Calculated properties

formula	system	method	remark	TS energy relative to separated reactants [eV]	reaction barrier from the adsorbed state [eV]	ΔETS, inhibited minus uninhibited surface, each at its best site [eV]
a-Al₂O₃ (7.2 OH/nm²)	reaction O-H* + MoCp2H2 → O-MoH2(C5H5)* + CpH (MoCp2H2 = bis(cyclopentadienyl)dihydridomolybdenum) at a full inhibitor layer of (dimethylamino)trimethylsilane (bound by SiMe3(NMe2) + H* → SiC3H9* + C2H7N; 2.7 per nm²), 1.11 nm² supercell	optB88-vdW//r2SCAN+rVV10	not checked against measurements; from a constrained structure, not a true saddle; one patch of a glass that a learned potential made; the slab has a lower form	3.49	4.35	3.17